Zn$_{16}$Pr$_{2}$Li (10$\bar{1}$1) surface (R3m, No. 160) / r²SCAN / surface energy 1.2 J/m²
FeTaB (11$\bar{2}$1) surface (P$\bar{6}$2m, No. 189) / r²SCAN / surface energy 3.3 J/m²
Cu5As2 (Ibam), (021) surface / r²SCAN / surface energy 0.7 J/m²
Sc2OsIr (Fm-3m), (110) surface / r²SCAN / surface energy 2.3 J/m²
Cs2SnSe3 (C2/m), (11-1) surface / r²SCAN+rVV10 / surface energy 0.2 J/m²
defect chalcopyrite Ga$_{2}$HgTe$_{4}$ (102) surface / r²SCAN+rVV10 / surface energy 0.5 J/m²
Cd$_{2}$Ni$_{6}$CN (201) surface (P4/mmm, No. 123), non-spin-polarized / r²SCAN / surface energy 1.8 J/m²
Nb$_{3}$TaC$_{4}$ (010) surface (Cmmm, No. 65) / PBEsol / surface energy 1.7 J/m²
HfBi$_{8}$Lu$_{7}$O$_{32}$ (112) surface (I4, No. 79) / r²SCAN / surface energy 1.1 J/m²
SrBaO$_{2}$ (101) surface (I4$_{1}$/amd, No. 141) / r²SCAN / surface energy 0.6 J/m²
LuHfN2 (R-3m), (10-14) surface / r²SCAN / surface energy 1.5 J/m²
kesterite SnZnAg$_{2}$Te$_{4}$ (114) surface / r²SCAN+rVV10 (remark: perhaps lowered by a distortion) / surface energy 0.5 J/m²
Ti$_{5}$SrO$_{11}$ (100) surface (P2$_{1}$/c, No. 14) / r²SCAN / surface energy 1.0 J/m²
AgCs$_{2}$SbCl$_{6}$ double perovskite (210) surface (Fm$\bar{3}$m, No. 225) / r²SCAN+rVV10 (remark: perhaps lowered by a distortion) / surface energy 0.3 J/m²
KScS2 (R-3m), (10-14) surface / r²SCAN+rVV10 / surface energy 0.5 J/m²
SnSr$_{3}$H$_{2}$ (221) surface (Cmcm, No. 63) / r²SCAN / surface energy 0.6 J/m²
Sr$_{3}$Sb$_{2}$O$_{8}$ (11$\bar{2}$0) surface (R$\bar{3}$m, No. 166) / r²SCAN / surface energy 0.7 J/m²
Mn$_{3}$NiMgO$_{8}$ (01$\bar{1}$2) surface (R$\bar{3}$m, No. 166) / r²SCAN+U / surface energy 1.2 J/m²
Zn$_{8}$Ge$_{4}$Si$_{4}$P$_{15}$N (01$\bar{2}$) surface (P1, No. 1) / r²SCAN / surface energy 0.9 J/m²
tetragonal MoSrO$_{4}$ (112) surface / r²SCAN / surface energy 0.6 J/m²
SrSe3 (P-421m), (301) surface / r²SCAN / surface energy 0.4 J/m²
AlCuTi (100) surface (Amm2, No. 38) / r²SCAN / surface energy 1.8 J/m²
Y$_{2}$CaS$_{4}$ (100) surface (Pnma, No. 62) / r²SCAN / surface energy 0.5 J/m²
Ag$_{5}$Sr (11$\bar{2}$0) surface (P6/mmm, No. 191) / r²SCAN / surface energy 0.9 J/m²